First-principles data

Task: estimate the HSE06 result for Co_Hf in zircon-type hafnium orthosilicate (spin magnetic moments of 3 and 2 μB in charge states -2 and -3, respectively) (remark: such energies were too low in their lab check).
Answer: vertical excitation energy from the defect level to the CBM, initial charge state -3 1.23 eV and vertical transition energy for radiative hole capture, initial charge state -3 6.01 eV

Task: estimate the HSE06 result for Br_O in bixbyite indium(III) oxide in Ia-3 (spin magnetic moments of 1 and 0 μB in charge states +2 and +1, respectively) (remark: the host also self-traps holes; such energies were too low in their lab check).
Answer: vertical optical transition energy for hole ionization at q = +2 1.66 eV

Task: estimate the HISS result for H_i-V_Hf in baddeleyite-type hafnia (total magnetic moment 0 μB for q = +1 and 1 μB for q = 0, metastable configuration at q = +1) (remark: may be a broken-symmetry spin state; the host also self-traps holes; such values missed their lab check).
Answer: vertical optical transition energy for hole ionization at q = +1 2.06 eV

Q: What does r2SCAN give for interstitial Ta in zinc-blende GaAs in F-43m (net spin 2 μB at charge +1 and 1 μB at charge 0) (remark: one charge would lose its carrier to a band; such energies were too low in their lab check)?
A: The vertical excitation energy from the defect level to the CBM, initial charge state 0 is 0.12 eV and the vertical transition energy for radiative hole capture, initial charge state 0 is 0.84 eV.

Q: What does HSE06 give for Sb_Zn in zinc(II) oxide (total magnetic moment 0 μB for q = +3 and 1 μB for q = +2, metastable configuration at q = +3) (remark: one charge is never the lowest (negative U); such energies were too low in their lab check)?
A: The vertical excitation energy from the defect level to the CBM, initial charge state +2 is 2.29 eV and the vertical transition energy for radiative hole capture, initial charge state +2 is 0.26 eV.

Task: estimate the HISS result for H_i-V_O in HZO in Pc (O site, 2 Hf + 2 Zr neighbours at a mean 2.19 Å, net moment 0 μB at charge -1 and 1 μB at charge -2, metastable form at charge -2) (remark: such values missed their lab check).
Answer: vertical excitation energy from the defect level to the CBM, initial charge state -2 1.34 eV

Task: estimate the HSE06 result for H_i-Si_Al in sapphire (aluminum oxide) (spin magnetic moments of 0 and 1 μB in charge states +2 and +1, respectively) (remark: it has rearranged away from the named sites; one charge is never the lowest (negative U); the pair isn't bound at some charges; such energies were too low in their lab check).
Answer: vertical excitation energy from the defect level to the CBM, initial charge state +1 6.62 eV and vertical transition energy for radiative hole capture, initial charge state +1 1.49 eV

Task: estimate the HISS result for Ge_Si in disilicon dinitride oxide in Cmc21 (spin magnetic moments of 0 and 1 μB in charge states 0 and -1, respectively) (remark: one charge is never the lowest (negative U); such values missed their lab check).
Answer: vertical excitation energy from the defect level to the CBM, initial charge state -1 3.14 eV and vertical transition energy for radiative hole capture, initial charge state -1 4.29 eV